| Formula | Case | Theory | Remark | C_Q (e²qQ/h) of ⁶⁷Zn [MHz] |
|---|---|---|---|---|
| amorphous InGaZnO4 (cooled at 270 K/ps) | Zn atom (bonded to 5 O; 2.32 Å from the defect) at interstitial H (charge -1; as H on metal; nearest metals Ga at 1.6 Å, Zn at 2.3 Å, Zn at 2.5 Å, In at 3.1 Å and Ga at 3.1 Å) | HSE06 on r²SCAN geometries | such values missed their lab check; a learned potential made the glass; usually not the lowest form at this charge; the sign means little, as η is near 1 | -24.1 |